SG4 predicts that As₂S₂Se (No. 166) (remark: doubtful: it includes the strain energy of another functional's geometry) has a ΔHf of -0.08 eV/atom. HSE gives nickel diphosphide (NiP₂) (No. 58) (remark: doubtful: it includes the strain energy of another functional's geometry) a ΔHf of -0.44 eV/atom. Measurements on NiP2 (C2/c) find a formation enthalpy of -40 kcal/mol (298 K). r2SCAN+SOC predicts that Sn₂YZn (No. 123) has a ΔHf of -0.42 eV/atom. r²SCAN gives ordered InP₀.₂₅Sb₀.₇₅ (No. 160) a ΔHf of -0.23 eV/atom. r²SCAN gives Ti₄CN₂ (No. 139) (remark: doubtful: two programs disagree under PBEsol) a ΔHf of -1.48 eV/atom. GGA-PBEsol predicts that NaLiTe (F-43m) has a ΔHf of -0.91 eV/atom. DFT-LDA gives AlInSc₂N₄ (No. 166) (remark: doubtful: it includes the strain energy of another functional's geometry) a ΔHf of -1.69 eV/atom. SevenNet-l3i5 (machine-learned potential) gives In₂AlLaO₆ (No. 148) a ΔHf of -2.31 eV/atom. DFT-LDA gives HfCa₆Se₇S (No. 107) a ΔHf of -1.97 eV/atom. r²SCAN predicts that Rh₂HfLa (No. 123) has a ΔHf of -0.79 eV/atom. BLYP gives AgLaSrSeTe₂ (No. 63) a ΔHf of -1.47 eV/atom. RPA@PBEsol gives ordered FeSn₀.₅Ge₀.₅ (No. 225) (remark: doubtful: it includes the strain energy of another functional's geometry) a ΔHf of 0.26 eV/atom. WC predicts that Pb₂ZnPdLa (No. 119) has a ΔHf of -0.36 eV/atom. HSE gives Heusler SnPd₂Ti (No. 225) (remark: doubtful: it includes the strain energy of another functional's geometry) a ΔHf of -0.77 eV/atom. GGA-PBEsol gives Bi₂Ca (No. 63) a ΔHf of -0.59 eV/atom. SevenNet-0 (machine-learned potential) gives Zn₄AuHf (No. 191) a ΔHf of -0.25 eV/atom.